DFT results

tetragonal PtRh2Sc3 in P4/mmm, #123, -3% biaxial strain in (001), no Poisson relaxation by r2SCAN+SOC (remark: doubtful: the k-mesh, or the interpolation on it, may be too coarse) -> density of states within about 0.2 eV of the Fermi level 0.383 states/eV per atom, energy relative to the unstrained cell 34.96 meV/atom, mean in-plane stress, positive in tension -11.77 GPa
tetragonal GaNi2W in P4/mmm, #123 by MACE-MPA-0 (machine-learned potential) -> lowest optical phonon at the zone centre (negative if imaginary) 100.9 cm⁻¹
rhombohedral Lu2SeSn in R-3m, #166 by r2SCAN meta-GGA -> elastic Debye temperature 226.7 K
orthorhombic BNi3Sr in Imma, #74 by DFT (PBEsol) (remark: without LO-TO splitting) -> top optical phonon 615 cm-1
orthorhombic O4Pb3 in Pbam, #55 by r2SCAN meta-GGA -> computed band gap 1.35 eV; vs observed: O4Pb3 (red lead, P42/mbc): band gap = 2.14 eV
trigonal Cl6CrCuRb2 in P-3m1, #164, up-up-down magnetic order by mBEEF -> net moment 0.10 μB/atom
hexagonal SnSrZn in P-6m2, #187, fixed SrAgSn cell by DFT (PBEsol) -> density of states within about 0.2 eV of the Fermi level 0.526 states/eV per atom
tetragonal CoCrPt6 in P4mm, #99, -2% biaxial strain parallel to (001) by DFT (PBEsol) (remark: doubtful) -> energy relative to the unstrained cell 14.23 meV/atom
MnFe4Co2Pt in I4/mmm by HSE06 hybrid DFT (remark: doubtful: it includes the strain energy of another functional's geometry) -> energy of formation -0.22 eV/atom
cubic Cu3O12W4Y in Im-3, #204, fixed YCr4Cu3O12 cell by DFT (PBEsol) -> bulk modulus 423 GPa
tetragonal Al3Co4Nb in P4/mmm, #123 by DFT-LDA -> density of states within about 0.2 eV of the Fermi level 0.403 states/eV per atom
orthorhombic CoPt2W in Cmcm, #63, under 6 GPa pressure by DFT-LDA -> net moment 0.06 μB/atom